Calculated properties

compound & space group & case & method & remark & result & expt. \\
\hline
AlIrHf & No. 189 & - & r2SCAN & - & V/N 17 A^3/atom & - \\
Co2Ta3B3 & No. 63 & - & PBE & - & V/N 11 A^3/atom & - \\
GaZnNi2 & No. 225 & nonmagnetic calculation & r2SCAN & - & density ρ 8.94 g cm⁻³; cohesion energy 3.74 eV per atom; electronic DOS g(EF) 0.50 per eV per atom & - \\
TiSm2N3 & No. 164 & - & PBE & - & compression modulus 177 GPa & - \\
Zr3Pb2Rb4O7 & No. 2 & - & r2SCAN & - & net spin moment 0.0 Bohr magnetons per atom & - \\
Al3TlTe5 & No. 36 & - & r2SCAN+rVV10 & - & density ρ 4.90 g cm⁻³; decomposition energy (negative if stable) 38 meV atom⁻¹; cohesion energy 3.40 eV per atom & - \\
Ni2V7Sb8 & No. 8 & - & r2SCAN & - & V/N 20 A^3/atom & - \\
Cu2ZrSc & No. 123 & - & r2SCAN & - & V/N 17 A^3/atom & - \\
Th2Pt3Cl14 & No. 12 & - & PBE & - & density ρ 3.20 g cm⁻³; decomposition energy (negative if stable) -6 meV atom⁻¹; cohesion energy 3.97 eV per atom & - \\
red lead (Pb3O4) & - & - & DD-r2SCANH with spin-orbit coupling & - & theoretical electronic band gap 2.6 eV & band gap = 2.1 eV (n-type) \\
Al2CdGeN4 & No. 7 & - & r2SCAN & - & density ρ 5.24 g cm⁻³; decomposition energy (negative if stable) 39 meV atom⁻¹; cohesion energy 4.74 eV per atom & - \\
FeCuRb2F6 & No. 139 & - & r2SCAN+U & - & density ρ 4.60 g cm⁻³; decomposition energy (negative if stable) 51 meV atom⁻¹ & - \\
PaCa2Si6 & No. 160 & - & r2SCAN & - & theoretical electronic band gap 0.0 eV & - \\
layered double perovskite CdBi2Cs4Cl12 & - & - & r2SCAN+rVV10 & - & V/N 32 A^3/atom & - \\
V2CrScO6 & No. 73 & - & r2SCAN+U & the magnetic order is undecided & net spin moment 0.3 Bohr magnetons per atom & - \\
ScCu3S3 & No. 162 & - & DD-r2SCANH with spin-orbit coupling & - & difference between the lowest direct and fundamental band gaps (E_dir − Eg) in DD-r2SCANH 0.13 eV & - \\
CuCoO3 & P1 & - & r2SCAN+U & - & maximum local magnetic moment 0.94 Bohr magnetons; magnetization 0.26 T; FM stabilisation energy against the most favourable competing order -43.8 meV per magnetic atom & - \\
trirutile CoSb2O6 & - & - & r2SCAN & - & heat of formation -1.5 eV per atom & - \\
Sr4Be3Ge3F2 & R3m & - & r2SCAN & - & heat of formation -1.4 eV per atom & - \\
Mo2Nb2Ba3O12 & No. 123 & - & r2SCAN & - & heat of formation -2.8 eV per atom & - \\
AgNaTe & No. 62 & - & r2SCAN & - & density ρ 5.67 g cm⁻³; decomposition energy (negative if stable) -29 meV atom⁻¹; cohesion energy 2.73 eV per atom & - \\
PbMnO3 & Pnma & - & r2SCAN & - & V/N 13 A^3/atom & - \\
NiMn(CN)3 & C2/m & - & r2SCAN & - & V/N 14 A^3/atom & - \\
Mn2Cu2SiTe5 & No. 5 & - & r2SCAN & - & maximum local magnetic moment 4.28 Bohr magnetons; magnetization 0.00 T; FM stabilisation energy against the most favourable competing order -59.2 meV per magnetic atom & - \\